formula  space group  system  theory  remark  result  measured
ordered SnS1.5Te0.5  Pm, No. 6  -  LDA  doubtful: it includes the strain energy of another functional's geometry  E_form -0.35 eV per atom  -
Mg4ZnO5  I4/mmm  (110) surface, 6.3 Å film  revPBE+D3(BJ)  -  theoretical minimum vertical band gap 3.359 eV  -
Hf2Ta3NbC6  Pm, No. 6  oxygen atom occupying a carbon lattice site (site 2 of 6), substitution level 1/12  r²SCAN  -  substitution energy -3.08 eV  -
hcp Co  P63/mmc, No. 194  -  PBE  -  magnetic moment 1.55 μB/atom  saturation moment per atom = 1.72 μB (bulk)